H_i in a-InGaZnO4, charge -1, H coordinated by 2 In (2.06 Å, 2.08 Å), nearest-neighbour O of H at 2.32 Å | r2SCAN (remark: a learned potential made the glass; this method's wavenumbers just missed their lab check) | highest harmonic wavenumber of H 1105 cm-1 | Bader charge of H -0.49 e